Computed values

harmonic transition-state theory on RPBE//rev-vdW-DF2 predicts that the reaction SiH3Cl* → SiH3* + Cl* on Co/Si-terminated CoSi(100) precovered with 1.9 (EtCp) per nm² (1.56 nm² cell) (remark: it may split as it lands) has a log10 kf(200 °C) in s⁻¹ of 7.1, a log10 kf(300 °C) in s⁻¹ of 8.1 and a log10 kf(400 °C) in s⁻¹ of 8.9.
HSE06 on r2SCAN geometries predicts that an H atom (of a hydroxyl; nearest O at 0.983 and 2.01 Å; its O has Zn at 2.04 Å (which has 4 O), Zn at 2.08 Å (4 O), Zn at 2.15 Å (4 O)) at interstitial H (charge +1; as a hydroxyl; nearest metals Zn at 2.4 Å, Zn at 2.5 Å, Zn at 2.5 Å, Ga at 3.0 Å and Zn at 3.0 Å) in amorphous ternary oxide containing gallium and zinc in a mole ratio of 1 to 1 (remark: such values missed their lab check, which had only other elements; a learned potential made the glass) has a nuclear quadrupole coupling constant C_Q of ²H of 0.248 MHz and a quadrupolar asymmetry parameter ηQ of 0.01.
r2SCAN gives a substitutional Al impurity neighboring a substitutional N impurity in diamond-cubic Ge (at the measured lattice, charge -2, Cs symmetry, local vibrational mode: the 3rd highest of 5) (remark: the cell may be too small) a vibrational frequency in the harmonic approximation of 345 cm-1, a harmonic vibrational frequency (64-site supercell, single k-point) of 345 cm-1 and a harmonic vibrational frequency with the defect's ¹⁴N replaced by ¹⁵N of 344 cm-1.
rev-vdW-DF2 predicts that an ordered monolayer of the sulfonic acid C10H5F17O3S (R-SO3H → RSO3* + H*, R = 1H,1H,2H,2H-perfluorodecyl, H* on a surface anion) on pristine (1-102) face of the α polymorph of Al2O3 (coverage 2.05 molecules nm⁻², 1 per surface cell) has a number of tail bonds in the gauche conformation of 1 per cell, a mean number of adsorbate–substrate bonds of 2 per molecule and a mean O_ads–Al_surf bond length of 1.88 Å.
r2SCAN molecular dynamics predicts that one impact of a neutral 75 eV Ar atom on Si(100)-(2×1), with one F on each dimer atom (incident along the normal, aimed at a point 0.1 Å from the highest atom, which is F, on a line that passes 0.11 Å from F 1.5 Å above the top and 0.60 Å from Si at the top, slab at 0 K, depths below the host's highest atom, negative above it) (remark: one trajectory, not a mean) has a distance between the projectile and the closest atom at time 29.7 fs of 3.13 Å, a distance between the projectile and the closest atom at time 46.6 fs of 2.73 Å, a distance between the projectile and the closest atom at time 103.6 fs of 2.75 Å, a distance between the projectile and the closest atom at time 214.6 fs of 2.81 Å, a distance between the projectile and the closest atom at time 337.6 fs of 3.03 Å and a distance between the projectile and the closest atom at time 409.6 fs of 3.47 Å.
HSE06 on r2SCAN geometries gives an O atom (bonded to 1 In and 3 Zn; 3.03 Å from the defect) at interstitial H (charge +1; as a hydroxyl; nearest metals Zn at 2.3 Å, Zn at 2.4 Å, In at 2.7 Å, Zn at 2.9 Å and Zn at 3.2 Å) in amorphous ternary oxide containing indium and zinc in a mole ratio of 1 to 3 (remark: such values missed their lab check; a learned potential made the glass; includes a lasting rearrangement of the glass; the sign means little, as η is near 1) a ¹⁷O quadrupolar coupling constant C_Q of -2.53 MHz.
ωB97M-V//ωB97X-D3(BJ) gives the gas-phase dissociative ionization e⁻ + Hf(SMe)4 → Hf(SMe)3 + SMe⁺ (rearranged) + 2 e⁻ (remark: not checked against measurements) a thermochemical threshold Eth(0 K) of 11.86 eV.
scalar-relativistic Hartree-Fock predicts that a single gas-phase pair of neutral Lu and Re atoms (lowest-energy spin-unrestricted solution found) (remark: unlike r2SCAN's) has a number of excess majority-spin electrons at a distance of 0.45 Å of 4, a number of excess majority-spin electrons at a distance of 0.5 Å of 2, a number of excess majority-spin electrons at a distance of 1.6 Å of 2, a number of excess majority-spin electrons at a distance of 1.8 Å of 4 and a number of excess majority-spin electrons at a distance of 2 Å of 4.
r2SCAN predicts that a Ge substitutional on Si neighboring a Ge substitutional on Si in 4H-SiC (4H polytype, 0 charge state, Si site with 4 C neighbors at 1.89–1.90 Å) has a net Bader charge of one carbon atom located 1.2 Å from the centre of the defect of -2.17 e, a C Bader charge averaged over 4 atoms located 2.5 Å from the center of the defect of -2.47 e, a net Bader charge of one silicon atom located 2.7 Å from the centre of the defect of 2.78 e, a C Bader charge averaged over 2 atoms located 3.3 Å from the center of the defect of -2.48 e, a Si Bader charge averaged over 5 atoms located 4.1 Å from the center of the defect of 2.77 e and a Si Bader charge averaged over 2 atoms located 4.6 Å from the center of the defect of 2.78 e.
ωB97M-V/SMD//B3LYP-D4 with 12 explicit outer waters gives the reaction [Mn(H2O)6]³⁺ + C2H4O7P2⁴⁻ = [Mn(C2H5O7P2)(OH)(H2O)3]⁻ + 2 H2O in water (ligand, in any protonation state: 1-hydroxyethane-1,1-diphosphonate) (remark: this method missed its lab check; the method's mean absolute error on like measurements is 2.5 log units) a base-10 logarithm of the binding constant K at 25 °C of 27.8 and a standard Gibbs energy of reaction (ΔrG°) at 25 °C of -158.9 kJ/mol.
r2SCAN molecular dynamics predicts that one impact of a neutral 25 eV Xe atom on slab of Si0.5Ge0.5(100)-(2×1) with one Cl at each end of every surface dimer (at normal incidence onto a 0 K slab, aimed 0.1 Å from the highest Si, flight line 0.64 Å from Cl (height 1.9 Å above the top) and 0.10 Å from Si (at the top)) (remark: one trajectory, not a mean) has a largest depth attained by Xe along the inward normal from the uppermost host atom (negative above it) of -0.18 Å, a distance of closest approach between the projectile and any Cl atom of 2.11 Å, a distance of closest approach between the projectile and any Ge atom of 2.65 Å, a distance of closest approach between the projectile and any Si atom of 2.42 Å, a highest recoil energy among the slab's silicon atoms of 2.13 eV and a highest recoil energy among the slab's germanium atoms of 1.62 eV.
rev-vdW-DF2 with HSE06 band edges gives Cl in an interstitial position in rhombohedral Bi2Se3 (space group R-3m, rhombohedral) (each chemical potential set to the energy per atom of the pure element) (remark: a lower state may be missing; not converged with the cell's size; not checked against measurements) a formation energy (EF = Eg/2) of 0.46 eV and a ground-state defect charge for EF − EV = Eg/2 of 1 e.